Calculated properties

| Crystal | System | Functional | Remark | Result |
|---|---|---|---|---|
| H diffusion along the coincidence interface of Ru(0001) with O-terminated α-quartz SiO2(0001) | 13:4 coincidence cell, rotation angle 13.9°, SiO₂ strained by -0.9% and -0.9% | GGA-PBEsol | the same calculation in r2SCAN missed its lab check; an idealized interface; metastable, as the host can rebuild around the defect; some host atoms leave their sites in the lowest form | ΔE(H_i) relative to the most stable H state there 0.00 eV |
| amorphous In-Ga-Zn oxide (In:Ga:Zn = 1:1:4) | O atom (bonded to 1 In, 1 Ga and 2 Zn; 1.91 Å from the defect) at interstitial H (charge +1; as a hydroxyl; nearest metals Zn at 2.4 Å, Zn at 2.4 Å, Zn at 2.5 Å, Zn at 2.7 Å and In at 2.7 Å) | HSE06 on r2SCAN geometries | such values missed their lab check; a learned potential made the glass | electric quadrupole coupling constant C_Q of the O-17 nucleus 2.48 MHz |